Calculated properties

Q: What does DFT-PBEsol give for the (010) facet of PtIrGeSi (space group #11) (t_film = 7.2 Å)?
A: The work function Φ is 4.84 eV.

Measurements on VO2 (P21/c) find a work function of 4.81 eV.
Q: What does DFT (r2SCAN) give for the (100) facet of rutile vanadium(IV) oxide (t_film = 6.8 Å)?
A: The work function Φ is 5.96 eV.